DFT results

harmonic transition-state theory on r²SCAN+rVV10//rev-vdW-DF2 run on the reaction RhCl(CO)2* → Rh(CO)2* + Cl* on Rh(111) precovered with 23.8 B per nm², 1.01 nm² cell (remark: the same calculation in rev-vdW-DF2 missed its lab check on clean surfaces' barriers; the surface itself rearranges; an adsorbed state may be short-lived; it may split as it lands; the layer has a lower arrangement that the search missed; the barrier may be too high, as the path starts above the reactants' lowest state; the saddle has no imaginary mode on a rigid slab; the layer rearranges into a lower form than its reference; the slab's lower magnetic state isn't used; may be too fast, as any rise to the separated fragments isn't counted) finished: log10 of the forward rate constant in s⁻¹ (200 °C) = 7.7, log10 of the forward rate constant in s⁻¹ (300 °C) = 8.6, log10 of the forward rate constant in s⁻¹ (400 °C) = 9.1
harmonic transition-state theory on rev-vdW-DF2 run on MoO2I2* + Si* → MoO2I* + SiI* step on the (321) surface of Mo (remark: this method missed its lab check on barriers; no saddle, and the path may rise further) finished: log10 of the forward rate constant in s⁻¹ (200 °C, per site at unit coverages) = -9.2, log10 of the forward rate constant in s⁻¹ (300 °C, per site at unit coverages) = -5.2, log10 of the forward rate constant in s⁻¹ (400 °C, per site at unit coverages) = -2.4
harmonic transition-state theory on rev-vdW-DF2 run on elementary step OOH* + * → OH* + O* on Ru(0001) (remark: this method missed its lab check on barriers; a bond is so stretched that an adsorbate may be little more than its pieces; the path may not begin at the reactant's pose; no saddle was found on the path) finished: log10 of the forward rate constant in s⁻¹ (200 °C) = 12.9, log10 of the forward rate constant in s⁻¹ (300 °C) = 13.0, log10 of the forward rate constant in s⁻¹ (400 °C) = 13.1